First-principles data

We ran hybrid DFT (HSE06) on YCo$_2$B$_2$ in I4/mmm (keeping the YCo$_2$P$_2$ lattice) and found that its electronic DOS in a window of about ±0.2 eV centered on the Fermi energy is 0.246 states/eV per atom.

When Au3Cd4 in I4/mmm (on the lattice of Au3Ag4) is calculated with DFT (LDA), the electronic DOS in a window of about ±0.2 eV centered on the Fermi energy is 0.250 states/eV per atom.